DFT results

Al2 Au2 Cd2 Sr1 (space group R-3m) | optB88-vdW | heat of formation: -0.45 eV per atom
beta-gallium monoselenide, -1% [0001] uniaxial strain | TASK | median of the energy distribution of optical transitions: 5.983 eV
BaCa2GaO4F (space group I4/mcm) | r²SCAN | mean atomic volume: 13.7 Å^3/atom
Cu2 Hg1 S2 Se1 Si1 Te1 (space group Cm) | PBEsol | lowest Γ-point phonon frequency excluding acoustic modes (imaginary reported as negative): 26.02 1/cm
MoNi9As2 (space group P4/mmm), +3.6% biaxial strain in the (110) plane | r²SCAN | mean atomic volume: 11.9 Å^3/atom
Ti5Au7 (space group C2/m) | PBEsol | mean atomic volume: 16.2 Å^3/atom
Li2 Mn1 Si1 Te4 (space group I-42m) | PBEsol | conduction-band effective mass: 0.95 m_0
Br6 K1 Mo1 (space group R-3m), lattice parameters set to RbMoBr<sub>6</sub> values | r²SCAN | average nearest-neighbor distance ⟨d<sub>NN</sub>⟩: 2.651 Å | ⟨d<sub>NN</sub>⟩ (K site, 12-fold coordination): 3.742 Å
germanium(IV) selenide (space group I-42d), (110)-plane biaxial strain: -1% | LDA (remark: doubtful: it relaxed to a cell whose proportions differ from the given one's by over 8%) | mean atomic volume: 25.0 Å^3/atom
Cr3 Ti4 (space group I4/mmm) | r²SCAN | mass per unit volume: 5.709 g/cm³ | average nearest-neighbor distance ⟨d<sub>NN</sub>⟩: 2.555 Å | lattice parameter along the a axis: 2.983 Å | unit-cell parameter c: 22.71 Å | ⟨d<sub>NN</sub>⟩ (Ti site, 14-fold coordination): 2.884 Å
Mo1 Se6 W2 (space group P-6m2), (0001)-plane biaxial strain: +1.5% | sX-LDA | theoretical electronic band gap: 1.16 eV
In3 S4 (space group Cmmm) | HSE06 | average DOS within approximately ±0.2 eV of the Fermi level: 0.116 states/eV per atom